Calculated properties

With PBE0-D3(BJ), we obtain for the gas-phase reaction GeEt → Ge + Et a d_reactant(Ge-C), leaving ligand of 1.990 Å, a total Mayer-Wiberg bond order to the leaving ligand of 0.99, a relaxed force constant of the bond that breaks of 207 N/m, a QTAIM charge of the leaving ligand in the reactant of -0.42 e and a vertical electronic dissociation energy (unrelaxed fragments) of 276 kJ mol⁻¹.
Calculations on the gas-phase reaction Ge(vinyl)Cl3 → GeCl3 + vinyl with PBE0-D3(BJ) yield a d_reactant(Ge-C), leaving ligand of 1.911 Å, a total Mayer-Wiberg bond order to the leaving ligand of 0.88, a relaxed force constant of the bond that breaks of 287 N/m, a QTAIM charge of the leaving ligand in the reactant of -0.27 e and a vertical electronic dissociation energy (unrelaxed fragments) of 368 kJ mol⁻¹.